Computed values

## ErInTe2 [R-3m]
hybrid DFT (HSE06) results
remark: 4f levels left out
calculated Eg^dir: 1.36 eV

## TcAlGe [I4mm]
DFT (r2SCAN) results
V/N: 14.1 Å³/atom

## 1T-HfTe2
r2SCAN+D4 results
layer exfoliation energy: 15.0 meV/Å^2
exfoliation energy excluding the vdW contribution: 5.1 meV/Å^2

## Ag3AsSe4 [Pmn21]
r2SCAN+rVV10 results
net magnetic moment μ: 0.00 μB/atom

## ZrPd5Ge [P4/mmm]
DFT (r2SCAN) results
G: 63 GPa
tensile modulus: 169 GPa

## Sc4SnTe3 [I4/mmm]
r2SCAN+rVV10 results
ΔHf: -1.20 eV/atom

## MgS2O7 [P-1]
DFT (r2SCAN) results
calculated Eg^dir: 6.62 eV

## Sc4Te3S2 [C2/m]
DFT (r2SCAN) results
ΔHf: -1.67 eV/atom

## Co6GeB2 [Immm], Mn in dilute solid solution
DFT (r2SCAN) results
solution energy of Mn: -0.45 eV
dissolution energy of manganese at saturation: 0.43 eV
change in supercell volume due to one Mn atom: 0.3 Å3

## TlAc4Te3 [I4/mmm], (001) facet
DFT (r2SCAN) results
r2SCAN molecular adsorption energy of H2: -0.15 eV

## Li3Mn3Ti2O10 [P-1]
r2SCAN+U results
remark: the crystal is unstable
O2 release energy: -2.91 eV per molecule

## HfPt6Sn [P4/mmm], (001) facet
RPBE results
hydrogen adsorption energy calculated with the RPBE functional: -0.44 eV
sulfur adsorption energy calculated with the RPBE functional: -1.90 eV
ΔE_H* − ΔE_S* (RPBE): 1.46 eV

## Li2CuGe2 [R-3m], (10-11) facet
DFT (r2SCAN) results
γ_surf: 0.24 J/m2

## ZrFe15Pt40 [P1]
DFT (r2SCAN) results
net magnetic moment μ: 1.12 μB/atom

## BaSrCuSi [R3m], (01-18) facet
DFT (r2SCAN) results
γ_surf: 0.54 J/m2

## In2Te [P-3m1], H_i
r2SCAN+rVV10 results
Eb of one added H atom: -0.83 eV
partial atomic volume of a single added H atom: 10.3 Å3
difference in total cell magnetic moment (with minus without one interstitial H atom): 0.00 Bohr magnetons